1. rhodium ruthenium sulfide (RhRuS4) in P21/c: r²SCAN magnetization M 0.00 Bohr magnetons per atom
2. zinc manganese fluoride (Zn3MnF8) in Cm: r2SCAN+U magnetization M 0.00 Bohr magnetons per atom
3. silver plutonium oxide (AgPu4O12) in C2/m: r²SCAN magnetization M 0.41 Bohr magnetons per atom
4. MnNbOF5·4H2O in P21: r2SCAN+U+rVV10 magnetization M 0.00 Bohr magnetons per atom
5. niobium iron germanide (Nb2Fe3Ge) in P63/mmc: r²SCAN magnetization M 0.00 Bohr magnetons per atom
6. Cs2ReCl5F in I4mm: r2SCAN+rVV10 magnetization M 0.00 Bohr magnetons per atom
7. MnSnF6 in Fm-3m: r2SCAN+U magnetization M 0.00 Bohr magnetons per atom
8. zinc palladium gallium oxide (ZnPdGaO4) in C2/m: r²SCAN magnetization M 0.00 Bohr magnetons per atom
9. manganese vanadium oxide (Mn5V4O12) in C2/c: r2SCAN+U magnetization M 0.14 Bohr magnetons per atom
10. copper zinc fluoride (CuZnF6) in P-31c: r²SCAN magnetization M 0.12 Bohr magnetons per atom
11. intermetallic Ni5Cu2Zn in I4/mmm: r²SCAN magnetization M 0.26 Bohr magnetons per atom
12. potassium titanium vanadium fluoride (KTiVF6) in C2/c: r2SCAN+U magnetization M 0.00 Bohr magnetons per atom
13. thallium manganese hafnium sulfide (Tl2MnHf2S6) in C2/m: r²SCAN magnetization M 0.00 Bohr magnetons per atom
14. cerium iridium aluminum silicide (CeIrAl4Si2) in P4/mmm: r²SCAN magnetization M 0.00 Bohr magnetons per atom
15. palladium chromium telluride (Pd2CrTe6) in C2/m: r2SCAN+rVV10 magnetization M 0.31 Bohr magnetons per atom
16. YCoH4 in Cmcm: r²SCAN magnetization M 0.00 Bohr magnetons per atom